rock-salt TiN in Fm-3m, +0.5% uniaxial strain along [110] by GFN1-xTB (tight binding) (remark: without LO-TO splitting) => top optical phonon 293 cm-1